Simulation summary

Sr3Al2P4 in C2/c, Na on the Sr site / r2SCAN, against HSE06's band edges / defect donor level below the conduction band edge 1.82 eV / ionization energy of the deepest defect level, measured from the nearer band edge 0.16 eV / acceptor ionization energy 0.16 eV
NaCuHgHfO4 in P2/c, Ni on Cu's site / r2SCAN, against HSE06's band edges / defect donor level below the conduction band edge 2.25 eV / acceptor ionization energy 2.30 eV / ionization energy of the deepest defect level, measured from the nearer band edge 0.87 eV / defect PL peak position 1.89 eV / classical carrier capture barrier ΔEb 2.45 eV